Within rev-vdW-DF2, the silylating agent trimethylchlorosilane adsorbed on unpassivated titanium (0001) (not dissociated, surface concentration 0.84E14 cm-2) (remark: the same calculation in r2SCAN+rVV10 missed its lab check; the program warned about an electronic state; at best metastable, as a reacted form is lower in r2SCAN+rVV10) is found to have an adsorption energy (negative if bound) of -0.85 eV.
Within RPA+rSE@PBEsol//r2SCAN+rVV10, pyridine adsorbed on amorphous HfO2 with 6.7 F per nm² (coverage 0.84 per nm², intact) (remark: not checked against measurements; one small patch, and a learned potential made the glass; the surface is metastable, as it has a lower form) is found to have an adsorption energy (negative if bound) of -1.70 eV.
Within CCSD(T)-corrected RPA+rSE//r2SCAN+rVV10, AlCl3 on the siloxane-terminated α-quartz SiO2(0001) surface (coverage 0.70 per nm², intact) (remark: not checked against measurements; counts from the monomer, though the vapour can be largely dimers) is found to have an adsorption energy (negative if bound) of -0.66 eV.
Within HSE06-D3//r2SCAN+rVV10, SiCl$_{4}$ adsorbed on the hydroxylated (0001) surface of α-Al$_{2}$O$_{3}$ carrying 5.1 terminal and 5.1 bridging OH per nm² (not dissociated, surface concentration 0.73E14 cm-2) (remark: not checked against measurements; at best metastable, as a reacted form is lower in r2SCAN+rVV10) is found to have an adsorption energy (negative if bound) of -0.50 eV.
HCOOH on the bare RuAl(110) surface (not dissociated, surface concentration 1.00E14 cm-2) was studied in r2SCAN+rVV10 (remark: this method missed its lab check; at best metastable, as a reacted form is lower in r2SCAN+rVV10), where its adsorption energy (negative if bound) equals -1.05 eV.
Within optB88-vdW//rev-vdW-DF2, Ru(dmpd)2 adsorbed on Ru(10-15) (dmpd: 2,4-dimethylpentadienyl) (remark: the same calculation in rev-vdW-DF2 missed its lab check; some starts fell apart, so it may be short-lived) is found to have an adsorption energy E$_{ads}$ (negative = bound) of -4.43 eV and a formation energy relative to Ru(s), CH$_{4}$(g) and H$_{2}$(g) of 9.52 eV.
Within r2SCAN+rVV10, the TaF$_{5}$ adsorption complex on clean Cu(111) (not dissociated, surface concentration 1.14E14 cm-2) (remark: this method missed its lab check; counts from the monomer, though the vapour can be largely dimers) is found to have an adsorption energy (negative if bound) of -0.65 eV.
iPrOH adsorbed on hydroxylated rutile SnO2(110), with 4.7 terminal OH and 4.7 bridging OH per nm² (not dissociated, surface concentration 0.78E14 cm-2) was studied in rev-vdW-DF2//r2SCAN+rVV10 (remark: not checked against measurements; depends on the slab's thickness), where its adsorption energy (negative if bound) equals -0.76 eV.
SiH2(NHtBu)2 adsorbed on bare monoclinic ZrO2(-111) (not dissociated, surface concentration 0.75E14 cm-2) was studied in HSE06-D3//r2SCAN+rVV10 (remark: not checked against measurements), where its adsorption energy (negative if bound) equals -2.76 eV.
Within rev-vdW-DF2, MoOBr3 adsorbed on Mo(111) (remark: this method missed its lab check; some starts fell apart, so it may be short-lived) is found to have an adsorption energy E$_{ads}$ (negative = bound) of -5.64 eV and a formation energy taking Mo(s), HBr(g), H$_{2}$O(g) and H$_{2}$(g) as the reference states of -6.33 eV.
Within RPBE//rev-vdW-DF2, Ni(iPr-amd)2 adsorbed on Al/Ni-terminated NiAl(110) precovered with 2.4 CH3 per nm² (1.64 nm² cell, iPr-amd: N,N'-diisopropylacetamidinate) (remark: the same calculation in rev-vdW-DF2 missed its lab check on clean surfaces) is found to have an adsorption energy E$_{ads}$ (negative = bound) of 1.62 eV.
AlMe3 adsorbed on fluorinated bixbyite Y2O3(111), with 9.3 F per nm² (coverage 0.52 per nm², intact) was studied in RPBE-D3//r2SCAN+rVV10 (remark: not checked against measurements; one of several forms of this termination; counts from the monomer, though the vapour can be largely dimers), where its adsorption energy (negative if bound) equals -1.64 eV.
Cl$_{2}$ on Si(111) terminated by one CH$_{3}$ group per surface Si atom (not dissociated, surface concentration 0.87E14 cm-2) was studied in r2SCAN+rVV10 (remark: not checked against measurements; the gap nearly closes, so it's sensitive to the cell and method), where its adsorption energy (negative if bound) equals -0.20 eV.
Within r2SCAN+rVV10, ZnEt2 adsorbed on TiN(111), with a full layer of O in the places of the next N (not dissociated, surface concentration 0.68E14 cm-2) (remark: not checked against measurements; an idealized termination) is found to have an adsorption energy (negative if bound) of -0.54 eV.
N$_{2}$O on beta-Si$_{3}$N$_{4}$ (0001) having 6.0 OH/nm² plus 6.0 NH/nm² (not dissociated, surface concentration 0.67E14 cm-2) was studied in r2SCAN+rVV10 (remark: not checked against measurements; the surface is metastable, as it has a lower form), where its adsorption energy (negative if bound) equals -0.28 eV.
Within r2SCAN+rVV10, H$_{2}$S adsorbate on bixbyite In$_{2}$O$_{3}$(111) bearing 3.4 bridging F per nm² from fluorination (not dissociated, surface concentration 0.56E14 cm-2) (remark: not checked against measurements; at best metastable, as a reacted form is lower in r2SCAN+rVV10) is found to have an adsorption energy (negative if bound) of -0.88 eV.
Within rev-vdW-DF2//r2SCAN+rVV10, SiMe3Cl adsorbed on Si0.5Ge0.5(100), with OH on each dimer's Si and H on its Ge, on alternate sides of the row (not dissociated, surface concentration 0.82E14 cm-2) (remark: not checked against measurements; one random arrangement of the alloy) is found to have an adsorption energy (negative if bound) of -0.52 eV.
Within RPBE//rev-vdW-DF2, HN(CH$_{3}$)$_{2}$ on Si-terminated TiSi(210) (b < c < a setting) (remark: the same calculation in rev-vdW-DF2 missed its lab check) is found to have an adsorption energy E$_{ads}$ (negative = bound) of -0.64 eV and a formation energy taking CH$_{4}$(g), NH$_{3}$(g) and H$_{2}$(g) as reference states of 1.55 eV.
H$_{2}$O on GaAs(110) with full OH coverage of the top Ga atoms and full H coverage of the top As atoms (one per atom) (not dissociated, surface concentration 0.74E14 cm-2) was studied in r2SCAN+rVV10 in VASP (remark: not checked against measurements; the surface is metastable, as it has a lower form; at best metastable, as a reacted form is lower in r2SCAN+rVV10), where its adsorption energy (negative if bound) equals -0.72 eV.
SiH2(NHtBu)2 adsorbed on hydroxylated anatase TiO2(001), with 4.7 terminal OH per nm² (coverage 0.39 per nm², intact) was studied in rev-vdW-DF2//r2SCAN+rVV10 (remark: not checked against measurements; the real surface's reconstruction is left out; at best metastable, as a reacted form is lower in r2SCAN+rVV10), where its adsorption energy (negative if bound) equals -0.80 eV.
CoCp(CO)2 adsorbed on fluorinated β-Ga2O3(010), with 2.9 terminal F and 8.7 bridging F per nm² (not dissociated, surface concentration 0.73E14 cm-2) was studied in rev-vdW-DF2//r2SCAN+rVV10 (remark: not checked against measurements; the surface is metastable, as it has a lower form; a bond of the surface opens), where its adsorption energy (negative if bound) equals -1.59 eV.
atomic Br adsorbed on Si-terminated ZrSi2(021) (axes c < a < b) was studied in rev-vdW-DF2 (remark: this method missed its lab check), where its adsorption energy E$_{ads}$ (negative = bound) equals -3.48 eV and its ΔE$_{f}$ [HBr(g)/H$_{2}$(g) reference] equals -1.80 eV.
GaEt3 adsorbed on bare Ge(100), with buckled dimers (p(2×2)) (not dissociated, surface concentration 0.78E14 cm-2) was studied in RPBE-D3//r2SCAN+rVV10 (remark: the same calculation in r2SCAN+rVV10 missed its lab check; at best metastable, as a reacted form is lower in r2SCAN+rVV10), where its adsorption energy (negative if bound) equals -0.91 eV.
Within vdW-DF2, the SiH$_{4}$ adsorption complex on clean Al(111) (not dissociated, surface concentration 0.91E14 cm-2) (remark: the same calculation in r2SCAN+rVV10 missed its lab check) is found to have an adsorption energy (negative if bound) of -0.19 eV.
Within rev-vdW-DF2//r2SCAN+rVV10, CH$_{3}$ adsorbed on monolayer MoS$_{2}$ (freestanding) (not dissociated, surface concentration 0.72E14 cm-2) (remark: not checked against measurements; the gap nearly closes, so it's sensitive to the cell and method) is found to have an adsorption energy (negative if bound) of -0.33 eV.
Within optB88-vdW//rev-vdW-DF2, SiBrI3 adsorbed on Si-terminated tetragonal WSi2(112) (remark: the same calculation in rev-vdW-DF2 missed its lab check; an adsorbate has partly split; some starts fell apart, so it may be short-lived) is found to have an adsorption energy E$_{ads}$ (negative = bound) of -2.22 eV and a formation energy with HBr(g), SiH$_{4}$(g), HI(g) and H$_{2}$(g) as reference species of -5.04 eV.
Within optB88-vdW//rev-vdW-DF2, HMe-amd adsorbed on Si-terminated NiSi2(111) (HMe-amd: N,N'-dimethylacetamidine) (remark: the same calculation in rev-vdW-DF2 missed its lab check) is found to have an adsorption energy E$_{ads}$ (negative = bound) of -1.49 eV and a formation energy taking CH$_{4}$(g), NH$_{3}$(g) and H$_{2}$(g) as reference states of 3.00 eV.
SiH$_{2}$I$_{2}$ adsorbed on the Si-terminated (10$\bar{1}$1) surface of hexagonal MoSi$_{2}$ was studied in rev-vdW-DF2 (remark: this method missed its lab check), where its adsorption energy E$_{ads}$ (negative = bound) equals -0.64 eV and its formation energy taking HI(g), SiH$_{4}$(g) and H$_{2}$(g) as reference states equals -1.97 eV.